First-principles data

| Crystal | Symmetry | Case | Theory | Remark | ΔE_sub [eV] |
|---|---|---|---|---|---|
| cuprostibite (Cu2Sb) | - | germanium dopant on an antimony site, substituted fraction x = 1/8 | DFT-LDA | doubtful: it includes the strain energy of another functional's geometry | 0.2 |
| rhombohedral GaIn3O6 | R3 | fluorine dopant on an oxygen site (site 2 of 2), substituted fraction x = 1/24 | DFT (PBE) | doubtful | -0.4 |
| B1 NbC | - | boron dopant on a carbon site, substituted fraction x = 1/16 | DFT (PBE) | doubtful: it includes the strain energy of another functional's geometry | 0.0 |
| monoclinic AlMoB | C2/c | lead dopant on an aluminum site, substituted fraction x = 1/10 | PET-MAD-S 1.6 (machine-learned potential) | - | 3.2 |
| V2AlC MAX phase | P63/mmc | Pb substituting for Al, 1 in 8 | r2SCAN meta-GGA | doubtful | 1.9 |
| monoclinic ScYSi2O7 | C2 | bismuth dopant on a silicon site, substituted fraction x = 1/6 | vdW-DF-cx | doubtful: it includes the strain energy of another functional's geometry | 8.0 |
| shandite-type Pb2Rh3Se2 | - | arsenic dopant on a lead site (6-fold site), substituted fraction x = 1/8 | MACE-MPA-0 (machine-learned potential) | - | 0.6 |
| tetragonal Ca3BN3 | P4/mmm | silicon dopant on a nitrogen site (next to 1 B), substituted fraction x = 1/12 | DFT (PBEsol) | - | 4.7 |
| tetragonal Sn2Ge5Si | I-4 | aluminum dopant on a silicon site, substituted fraction x = 1/4 | DFT (PBEsol) | doubtful | 0.2 |
| monoclinic Hg3Pd7Ba2O14 | C2/m | tin dopant on a palladium site (site 4 of 4), substituted fraction x = 1/7 | WC | doubtful: it includes the strain energy of another functional's geometry | -0.7 |
| laitakarite (Bi4Se3) | R-3m | antimony dopant on a bismuth site (next to 6 Se), substituted fraction x = 1/16 | PET-MAD-S 1.6 (machine-learned potential) | doubtful: it includes the strain energy of another functional's geometry | 0.5 |
| alpha-Si3N4 | P31c | vanadium dopant on a silicon site (site 1 of 2), substituted fraction x = 1/12 | PET-OMat-S (machine-learned potential) | - | 1.8 |
| hexagonal RuMo | P-6m2 | gold dopant on a ruthenium site, substituted fraction x = 1/18 | DFT (PBE) | - | 0.3 |
| monoclinic Al3Cu | C2/m | silicon dopant on an aluminum site (next to 8 Al and 4 Cu), substituted fraction x = 1/27 | DFT (PBEsol) | - | 0.3 |
| A15 GaNb3 | Pm-3n | tungsten dopant on a niobium site, substituted fraction x = 1/24 | MACE-MPA-0 (machine-learned potential) | - | 0.1 |
| Zr2CS MAX phase | - | selenium dopant on a sulfur site, substituted fraction x = 1/8 | AM05 | doubtful: it includes the strain energy of another functional's geometry | 0.6 |
| GaInSe2 | - | cadmium dopant on an indium site in a sheet, substituted fraction x = 1/9 | r2SCAN+rVV10 | doubtful: it includes the strain energy of another functional's geometry | 1.3 |
| tetragonal HfSrSb2Te2 | P4mm | indium dopant on an antimony site, substituted fraction x = 1/8 | r2SCAN meta-GGA | - | 0.2 |
| tetragonal NiCo2RuSi8 | P4/mmm | gallium dopant on a cobalt site, substituted fraction x = 1/4 | SevenNet-l3i5 (machine-learned potential) | - | 2.2 |
| hexagonal MoN | P6_3/mmc | sulfur dopant on a nitrogen site, substituted fraction x = 1/16 | DFT (PBEsol) | - | 2.0 |
| 3C-SiC | F-43m | indium dopant on a silicon site, substituted fraction x = 1/27 | MS2 | doubtful: it includes the strain energy of another functional's geometry | 4.5 |
| MoVS4 | P-6m2 | P substituting for S (next to 3 Mo), 1 in 16 | MACE-MPA-0 (machine-learned potential) | doubtful: it includes the strain energy of another functional's geometry | 1.3 |
| LiFeAs | P4/nmm | Ni substituting for Li, 1 in 8 | PET-OMat-S (machine-learned potential) | - | 1.0 |
| Sc3AlN4 | Cmmm | Ge substituting for N (next to 1 Al and 5 Sc), 1 in 16 | DFT (PBEsol) | - | 7.4 |